{"formula": "Be2GeSiAs4", "sg": "P1", "xc": "HSE06", "density [g/cm³]": 4.509, "average nearest-neighbor distance [Å]": 2.273, "unit cell dimension a [Å]": 6.561, "b-axis lattice constant [Å]": 6.562, "unit-cell parameter c [Å]": 7.587}
{"formula": "CaLaGa4", "sg": "F-43m, #216", "xc": "r2SCAN", "density [g/cm³]": 6.021, "average nearest-neighbor distance [Å]": 2.977, "unit cell dimension a [Å]": 7.964, "average nearest-neighbor distance at the 6-coordinate Ga site [Å]": 2.816}